DFT results

According to r2SCAN+rVV10 with HSE06 band edges, a Ti(10-11)/ZnSnAs2(110) Schottky contact (remark: this method failed a lab check: a barrier's change between two metals on one substrate) has an n-type Schottky barrier of 0.145 eV and a p-type Schottky barrier of 0.498 eV.

At the HSE06+SOC level, the InxGa1−xSb (x = 0.125)–AlAs1−xSbx (x = 0.5) heterointerface on a (001) In0.6875Ga0.3125As substrate shows a barrier height for electrons going from In0.125Ga0.875Sb to AlAs0.5Sb0.5 of 0.0594 eV, a barrier height for holes going from In0.125Ga0.875Sb to AlAs0.5Sb0.5 of 0.917 eV, a calculated energy gap of In0.125Ga0.875Sb of 0.549 eV and a calculated energy gap of AlAs0.5Sb0.5 of 1.52 eV.

According to r2SCAN+rVV10 with HSE06 band edges, a CuCl(110)/Ca2Al2O5(010) stack has a barrier height for holes going from CuCl to Ca2Al2O5 of 2.07 eV and a barrier height for electrons going from Ca2Al2O5 to CuCl of -0.858 eV.

At the r2SCAN+rVV10 level, CdBr2(0001) [4H polytype] grown on InP(111)A, fit 2 shows a minimum distance across the interface d_min of 3.23 Å and an interface dipole (ID) of -0.224 eV.

According to HSE06+SOC, the In0.3125Al0.6875P0.5Sb0.5–InP heterointerface on a (001) InP substrate has a barrier height for electrons going from In0.3125Al0.6875P0.5Sb0.5 to InP of -0.588 eV, a barrier height for holes going from In0.3125Al0.6875P0.5Sb0.5 to InP of 0.508 eV, a calculated energy gap of In0.3125Al0.6875P0.5Sb0.5 of 1.46 eV and a calculated energy gap of InP of 1.38 eV.

At the r2SCAN+rVV10 level, NiTe2(0001) grown on MgSb2O6(001) (remark: this method failed a lab check: work of separation) shows a work of interfacial separation of 0.737 J m⁻².

According to r2SCAN+rVV10, a PtO2/PbFI van der Waals heterostructure has a binding energy per unit area of 12.8 meV/Å^2, a d_interlayer of 3.20 Å and an interfacial dipole shift of 0.106 eV.

At the r2SCAN+rVV10 with HSE06 band edges level, a HgCdTe2(112) [zincblende (110)]/AgAlSe2(101) stack shows a barrier height for holes going from HgCdTe2 to AgAlSe2 of 0.845 eV and a barrier height for electrons going from AgAlSe2 to HgCdTe2 of -1.03 eV.

According to HSE, PbHg3CdZn4Sn3O16 in P2 has a calculated Eg of 1.21 eV.

At the r2SCAN+rVV10 level, I4/mmm NbGa3(001) on Pm-3m SrTiO3(100) (remark: this method failed a lab check: work of separation) shows a work of interfacial separation of 2.17 J m⁻².

According to r2SCAN+rVV10, hexagonal BN(0001) grown on SrMg2Bi2(10-11) has a work of interfacial separation of 0.297 J m⁻², a minimum distance across the interface d_min of 2.92 Å and an interface dipole (ID) of -0.731 eV.

At the r2SCAN+rVV10 with HSE06 band edges level, a ZnO(11-20)/Ba5Ta4O15(0001) stack shows a barrier height for holes going from ZnO to Ba5Ta4O15 of 0.940 eV and a barrier height for electrons going from Ba5Ta4O15 to ZnO of -0.886 eV.

According to r²SCAN, L12 YIn3 has a formation energy of -0.53 eV per atom.

At the r2SCAN+rVV10 level, Ta3AlC2 MAX phase (partner: Al(001)) shows a work of adhesion to Al(001) (r2SCAN+rVV10) of 1.47 J m⁻², a Wad/W_coh with Al(001) (r²SCAN+rVV10) of 0.60 and a r2SCAN+rVV10 interfacial energy with Al(001) of 2.36 J m⁻².

According to r2SCAN+rVV10, PtSe2(0001) grown on BaSe(100) (remark: this method failed a lab check: work of separation) has a work of interfacial separation of 0.431 J m⁻².

According to r2SCAN+rVV10 with HSE06 band edges, ZrSSe on PdSe2 (remark: this method failed a lab check: barrier for holes) has a barrier height for holes going from PdSe2 to ZrSSe of 0.262 eV.